Computed values

[PBE] Ga4Al4N4As3P in R3m: formation energy = -0.3 eV/atom
[PBE] BaSrTi2O6 in Fm-3m: density = 5.468 g/cm³, mean distance to the nearest neighbour = 2.157 Å, lattice constant a = 7.970 Å, mean distance from Sr to its 12 nearest neighbours = 2.818 Å, mean distance from Ba to its 12 nearest neighbours = 2.818 Å
[PET-OMAD-S (machine-learned potential)] trigonal In₃AsSb₂ in P3̄m1, neutral As-on-In antisite defect (next to 6 Sb), 24-atom supercell, referenced to the pure elements: formation energy = 0.2 eV
[SCAN] rhombohedral Al₄GaP₄As in R3m, (112̄0) face, d_slab = 7.8 Å: ionization potential = 5.9 eV
[PBEsol] orthorhombic PdSeS in Pca2₁ (remark: doubtful): lattice constant c = 7.441 Å
[PBE] tetragonal AuPt in P4/mmm, (110) face, d_slab = 6.0 Å: calculated band gap = 0.0 eV [lab value: bulk Au0.5Pt0.5 (alloy): band gap 0 eV (metallic, no gap)]
[r2SCAN] HgCdSTe in P-4m2, P substituting for S, 1 in 8: lattice constant a = 4.380 Å, lattice constant c = 12.58 Å, mean distance from the doped site to its 4 nearest neighbours = 2.493 Å, change in volume per atom = -0.396 %
[PBEsol] monoclinic In₃GaSc₂N₆ in C2/m (remark: doubtful): hole mass (harmonic mean over directions) = 0.485 m_e
[PBEsol] rhombohedral MoLiC₂ in R3̄m, (112̄0) face, d_slab = 4.6 Å: work function = 4.8 eV
[PBE] HgZn3S4 in Cm, (010) surface, 9.8 Å film: ionization potential = 5.9 eV
[LDA] rhombohedral GeSe, 2D sheet, 3 monolayers: cleavage energy = 1.0 J/m2
[r²SCAN+D3(BJ)] SnO2 in P63mc, sheet, 3 layers: mean distance to the nearest neighbour = 2.094 Å, height between the outermost atoms = 10.80 Å, mean spacing of the layers = 4.413 Å